DFT results

1. orthorhombic Bi2SiO5 in Cmc21, #36: r²SCAN ρ 7.82 g/cm^3, signed distance to the hull of all other phases (positive above) 11 meV/atom, cohesive energy (E_coh) 4.91 eV/atom
2. PbHfO4 in P21212, #18: r²SCAN ρ 9.67 g/cm^3, signed distance to the hull of all other phases (positive above) 32 meV/atom, cohesive energy (E_coh) 5.77 eV/atom
3. Sr5V3O13 in P-6, #174, NM calculation: r2SCAN+U ρ 4.05 g/cm^3
4. CsLi2TlTiO4 in Ima2: r2SCAN+rVV10 ρ 5.49 g/cm^3, signed distance to the hull of all other phases (positive above) 82 meV/atom, cohesive energy (E_coh) 4.76 eV/atom
5. Zr3In2N2 in P-3m1: r2SCAN+rVV10 ρ 7.64 g/cm^3, signed distance to the hull of all other phases (positive above) 110 meV/atom, cohesive energy (E_coh) 5.92 eV/atom, DOS at EF 0.31 per eV per atom
6. Sc2Zr3Ge5 in Cmcm: r²SCAN ρ 6.38 g/cm^3, signed distance to the hull of all other phases (positive above) 4 meV/atom, cohesive energy (E_coh) 5.33 eV/atom, DOS at EF 0.36 per eV per atom
7. Yb6Cu22Zn in R3m, #160: r²SCAN ρ 9.54 g/cm^3, signed distance to the hull of all other phases (positive above) 32 meV/atom, cohesive energy (E_coh) 3.58 eV/atom, DOS at EF 0.55 per eV per atom
8. RbK2AuO in I212121, #24: r²SCAN ρ 4.16 g/cm^3, signed distance to the hull of all other phases (positive above) 33 meV/atom, cohesive energy (E_coh) 2.54 eV/atom
9. CsTlCaSi4O10 in P-1: r2SCAN+rVV10 ρ 4.00 g/cm^3, signed distance to the hull of all other phases (positive above) 8 meV/atom, cohesive energy (E_coh) 5.99 eV/atom
10. Zr2InN MAX phase: r²SCAN ρ 7.39 g/cm^3, signed distance to the hull of all other phases (positive above) -18 meV/atom, cohesive energy (E_coh) 5.86 eV/atom, DOS at EF 0.40 per eV per atom [experiment: density = 7.53 g/cm³ (theoretical density from lattice parameters)]
11. SrMnTeO6 in P312, #149: r²SCAN ρ 5.02 g/cm^3, signed distance to the hull of all other phases (positive above) -68 meV/atom, cohesive energy (E_coh) 4.75 eV/atom
12. KC2Sb in Cmcm, #63: r²SCAN ρ 3.46 g/cm^3, signed distance to the hull of all other phases (positive above) 39 meV/atom, cohesive energy (E_coh) 4.91 eV/atom, DOS at EF 0.17 per eV per atom
13. NiPt4Te4 in P2/m, #10: r²SCAN ρ 11.88 g/cm^3, signed distance to the hull of all other phases (positive above) 55 meV/atom, cohesive energy (E_coh) 4.35 eV/atom, DOS at EF 0.51 per eV per atom
14. Au5RuSb5BrF36 in P-1: r2SCAN+rVV10 ρ 5.68 g/cm^3, cohesive energy (E_coh) 3.43 eV/atom
15. Sr20Ag33 in Cm, #8: r2SCAN+rVV10 ρ 6.03 g/cm^3, signed distance to the hull of all other phases (positive above) 29 meV/atom, cohesive energy (E_coh) 2.94 eV/atom, DOS at EF 0.39 per eV per atom
16. CuMg30GaV16O72 in P3, #143: r²SCAN ρ 3.95 g/cm^3, signed distance to the hull of all other phases (positive above) 70 meV/atom, cohesive energy (E_coh) 5.55 eV/atom